{"compound": "amorphous HfO2 bearing 6.7 fluorine atoms per square nanometer", "system": "surface Hf atom (bonded to 6 O, and to Cl of the adsorbate; 3.9 Å below the adsorbate-free surface's top heavy atom) beside intact adsorbed TiCl4, areal coverage of 0.84 per square nanometer", "method": "r2SCAN ΔSCF on r2SCAN+rVV10 geometries", "remark": "its lab check passed, but had no case like this; one small patch, and a learned potential made the glass; the surface is metastable, as it has a lower form; a bond of the surface opens; less sure for a transition metal in a compound", "EB(Hf 4f7/2) − EB(substrate Hf 4f7/2) [eV]": 0.54, "Hf 4f7/2 XPS shift due to initial-state effects, measured from the substrate's own peak [eV]": 0.64, "Hf 4f7/2 core-level shift from the substrate line (final-state part only) [eV]": -0.10}
{"compound": "clean Mo(110)", "system": "Hf atom (bonded to 3 N and C, and to 3 Mo of the surface) of intact adsorbed HfCp(NMe2)3, areal coverage of 0.89 per square nanometer", "method": "RPBE ΔSCF on r2SCAN+rVV10 geometries", "remark": "not checked against measurements; partly dissociated, with a bond stretched by over 18%; less sure for a transition metal in a compound", "core-level Hf 4f7/2 binding-energy shift (relative to Hf bonded to 3 N and 5 C in gaseous HfCp(NMe2)3, after adding the adsorbate-free surface's work function) [eV]": -0.79}
{"compound": "Ru(0001), with a full layer of H in fcc hollows", "system": "Hf atom (in C8H21HfO4; bonded to 4 O, and to 3 Ru of the surface) of reacted Hf(OEt)4 (turned into C8H21HfO4 (with H from the slab, on Ru)), coverage 0.63 per nm²", "method": "r2SCAN ΔSCF on r2SCAN+rVV10 geometries", "remark": "not checked against measurements; other products may be lower; less sure for a transition metal in a compound", "core-level Hf 4f7/2 binding-energy shift (relative to Hf bonded to 4 O in gaseous Hf(OEt)4, after adding the adsorbate-free surface's work function) [eV]": -0.82, "initial-state part of the Hf 4f7/2 shift (relative to Hf bonded to 4 O in gaseous Hf(OEt)4, after adding the adsorbate-free surface's work function) [eV]": 1.38, "final-state (screening) part of the Hf 4f7/2 shift (relative to Hf bonded to 4 O in gaseous Hf(OEt)4, after adding the adsorbate-free surface's work function) [eV]": -2.20}